First-principles data

interstitial H2 in amorphous In-Ga-O (In:Ga = 1:5), Fermi level at the conduction band minimum, against H2 gas by HSE06 (relaxed in HSE06) (remark: a learned potential made the glass; not checked against measurements) => site-to-site scatter (one standard deviation) of formation energies beside voids, with H2 remaining whole in charge state 0 0.07 eV
an interstitial O2 molecule in amorphous In-Zn oxide (In:Zn = 1:5), Fermi level at the conduction band minimum, against O2 gas by DD-PBE0 (remark: a learned potential made the glass; not checked against measurements, and a related check on crystals missed; without dispersion; the sites that gave a value needn't be typical) => standard deviation of the formation energy across sites adjacent to voids in charge state 0 0.39 eV
interstitial N2 in a-Ga2O3, Fermi level at the conduction band minimum, against N2 gas by HISS (remark: a learned potential made the glass; not checked against measurements; without dispersion) => standard deviation of the formation energy across sites adjacent to voids in charge state 0 0.57 eV
interstitial N2 in a-InGaZnO with In:Ga:Zn = 2:1:1, Fermi level at the conduction band minimum, against N2 gas by HISS (remark: a learned potential made the glass; not checked against measurements; without dispersion) => standard deviation of the formation energy across sites adjacent to voids in charge state 0 0.65 eV
single N2 molecule in an interstitial position in amorphous InGaZnO4 cooled from the melt at 270 K/ps, Fermi level at the conduction band minimum, against N2 gas by HISS (remark: a learned potential made the glass; not checked against measurements; without dispersion) => standard deviation of the formation energy across sites adjacent to voids in charge state 0 0.34 eV
an interstitial H2 molecule in amorphous In-Ga oxide (In:Ga = 3:1), Fermi level at the conduction band minimum, against H2 gas by HSE06 (relaxed in HSE06) (remark: a learned potential made the glass; not checked against measurements) => site-to-site scatter (one standard deviation) of formation energies beside voids, with H2 remaining whole in charge state 0 0.06 eV
interstitial O2 in a-InGaZnO with In:Ga:Zn = 2:1:2, Fermi level at the conduction band minimum, against O2 gas by HSE (remark: a learned potential made the glass; not checked against measurements, and a related check on crystals missed; without dispersion) => standard deviation of the formation energy across sites adjacent to voids in charge state 0 0.44 eV, standard deviation of the formation energy across sites adjacent to voids in charge state -1 0.36 eV, standard deviation of the formation energy across sites adjacent to voids in charge state -2 0.32 eV
interstitial H2 in a-InGaZnO with In:Ga:Zn = 10:1:1, Fermi level at the conduction band minimum, against H2 gas by HSE06 (relaxed in HSE06) (remark: a learned potential made the glass; not checked against measurements) => site-to-site scatter (one standard deviation) of formation energies beside voids, with H2 remaining whole in charge state 0 0.17 eV
an interstitial O2 molecule in amorphous In-Ga-Zn oxide (In:Ga:Zn = 3:1:1), Fermi level at the conduction band minimum, against O2 gas by r²SCAN (remark: a learned potential made the glass; not checked against measurements, and a related check on crystals missed; without dispersion) => standard deviation of the formation energy across sites adjacent to voids in charge state 0 0.27 eV, standard deviation of the formation energy across sites adjacent to voids in charge state -1 0.32 eV, standard deviation of the formation energy across sites adjacent to voids in charge state -2 0.29 eV
interstitial O2 in amorphous Ga-Zn-O (Ga:Zn = 1:5), Fermi level at the conduction band minimum, against O2 gas by HSE (remark: a learned potential made the glass; not checked against measurements, and a related check on crystals missed; without dispersion) => standard deviation of the formation energy across sites adjacent to voids in charge state 0 0.33 eV, standard deviation of the formation energy across sites adjacent to voids in charge state -1 0.40 eV, standard deviation of the formation energy across sites adjacent to voids in charge state -2 0.36 eV
an interstitial O2 molecule in amorphous In-Ga-Zn oxide (In:Ga:Zn = 5:1:6), Fermi level at the conduction band minimum, against O2 gas by DD-PBE0 (remark: a learned potential made the glass; not checked against measurements, and a related check on crystals missed; without dispersion) => standard deviation of the formation energy across sites adjacent to voids in charge state 0 0.25 eV, standard deviation of the formation energy across sites adjacent to voids in charge state -1 0.24 eV, standard deviation of the formation energy across sites adjacent to voids in charge state -2 0.26 eV
interstitial H2 in a-InGaZnO with In:Ga:Zn = 2:3:1, Fermi level at the conduction band minimum, against H2 gas by HSE (remark: a learned potential made the glass; not checked against measurements) => site-to-site scatter (one standard deviation) of formation energies beside voids, with H2 remaining whole in charge state 0 0.15 eV